[ωB97M-V//r²SCAN+rVV10] GaCl3 on trimethylsilylated α-cristobalite SiO2(101) (2.4 OSiMe3 and 2.4 OH per nm²), non-dissociative adsorption, θ = 0.61 nm⁻² (remark: not checked against measurements; distant slab atoms move, so it may depend on the cell's size; one of several forms of this termination; counts from the monomer, though the vapour can be largely dimers): energy of adsorption, negative when adsorption is favorable = -1.28 eV